Computed values

## ordered Zr0.5Ti0.5N (P-6m2, No. 187), V(N)^×, 36 atoms per supercell, pure elements as reference
DFT (PBEsol) results
defect formation energy: 3.2 eV

## AlGa5Sb6 (P3m1, No. 156), V(Ga)^× (site 1 of 5), 36 atoms per supercell, pure elements as reference
MACE-MPA-0 (machine-learned potential) results
defect formation energy: 1.5 eV

## ordered GeS0.5Te0.5 (Cm, No. 8), V(Te)^×, 36 atoms per supercell, pure elements as reference
DFT (PBE) results
remark: doubtful
defect formation energy: 2.0 eV

## CSi3 (P-4m2, No. 115), V(Si)^× (next to 2 C), 32-site supercell, μ_Si at the Si-rich limit
PBE+D3 results
remark: doubtful: it includes the strain energy of another functional's geometry
defect formation energy: 0.7 eV

## B6La (Pm-3m, No. 221), V(B)^×, 28-site supercell, μ_La at the La-rich limit
RPBE results
remark: doubtful: it includes the strain energy of another functional's geometry
defect formation energy: 2.7 eV

## AlCu3In2O6 (C2/m, No. 12), V(Cu)^× (4-fold site), 36 atoms per supercell, pure elements as reference
DFT (PBEsol) results
defect formation energy: 1.1 eV

## ScAl2N3 (P-3m1), neutral Al-on-Sc antisite, 36-atom cell, from the pure elements
PET-OMat-S (machine-learned potential) results
defect formation energy: 0.5 eV

## ordered Ga0.5Al0.5Sb (Pm, No. 6), V(Al)^× (site 1 of 3), 24 atoms per supercell, pure elements as reference
WC results
remark: doubtful: it includes the strain energy of another functional's geometry
defect formation energy: 2.0 eV

## ordered Sn0.5Ge0.5O2 (P2/c, No. 13), V(Sn)^×, 24 atoms per supercell, pure elements as reference
r²SCAN+D3(BJ)-ATM results
remark: doubtful: it includes the strain energy of another functional's geometry
defect formation energy: 11.9 eV

## AlAs2Ga2Sb (P1, No. 1), V(Ga)^× (site 2 of 4), 24 atoms per supercell, pure elements as reference
DFT (PBEsol) results
remark: doubtful: it includes the strain energy of another functional's geometry
defect formation energy: 2.6 eV

## ZnAlInSe4 (I-4), neutral Al-on-In antisite, 35-atom cell, from the pure elements
MACE-MPA-0+D3(BJ) (machine-learned potential) results
defect formation energy: -0.8 eV

## HfO8TiZr2 (I-4, No. 82), V(Ti)^×, 48 atoms per supercell, pure elements as reference
DFT-LDA results
defect formation energy: 16.2 eV

## ordered Ga0.5Al1.5O3 (Cm, No. 8), V(O)^× (site 1 of 6), 30 atoms per supercell, pure elements as reference
r2SCAN meta-GGA results
remark: doubtful: it includes the strain energy of another functional's geometry
defect formation energy: 5.4 eV

## wurtzite ZnS (P63mc), neutral Li interstitial, 36-atom cell, S-rich
PET-OMAD-S (machine-learned potential) results
defect formation energy: -0.1 eV

## In2Ga3AlN6 (P3m1), neutral N vacancy (site 1 of 6), 48-atom cell, from the pure elements
PET-OMat-S (machine-learned potential) results
defect formation energy: 2.1 eV

## Mo2Si6Ti (C222, No. 21), V(Ti)^×, 36 atoms per supercell, pure elements as reference
r²SCAN+SOC results
remark: doubtful: it includes the strain energy of another functional's geometry
defect formation energy: 3.3 eV

## NbPS (Immm, No. 71), S(P)^×, 30 atoms per supercell, pure elements as reference
DFT (PBE) results
defect formation energy: 0.4 eV

## KLiO6Ta2 (Pmm2, No. 25), V(O)^× (site 3 of 4), 30 atoms per supercell, pure elements as reference
DFT (PBE) results
remark: doubtful: it includes the strain energy of another functional's geometry
defect formation energy: 6.2 eV

## HfS3SeZr (P3m1, No. 156), V(S)^× (site 3 of 6), 36 atoms per supercell, pure elements as reference
PBE+D3(BJ) results
defect formation energy: 3.6 eV

## Al4C5HfZr (R3m, No. 160), V(Al)^× (site 1 of 4), 33 atoms per supercell, pure elements as reference
DFT (PBEsol) results
remark: doubtful: it includes the strain energy of another functional's geometry
defect formation energy: 6.4 eV

## GaInMgO4 (R3m, No. 160), Ga(i)^×, 28 atoms per supercell, pure elements as reference
MACE-MPA-0 (machine-learned potential) results
defect formation energy: 4.0 eV

## KMo3Se3 (P63/m), neutral K vacancy, 28-atom cell, from the pure elements
r²SCAN+D3(BJ)-ATM results
remark: doubtful
defect formation energy: 2.1 eV

## TiNbAlC (P-6m2), neutral C-on-Al antisite (next to 6 Al and 6 Ti), under +0.5% of biaxial strain in the (0001) plane, 32-atom cell, from the pure elements
PET-MAD-S 1.6 (machine-learned potential) results
defect formation energy: 3.4 eV

## LiMg6MnO8 (P4/mmm, No. 123), V(O)^× (next to 4 Mg and 2 Mn), 32 atoms per supercell, pure elements as reference
r2SCAN meta-GGA results
remark: doubtful: it includes the strain energy of another functional's geometry
defect formation energy: 5.3 eV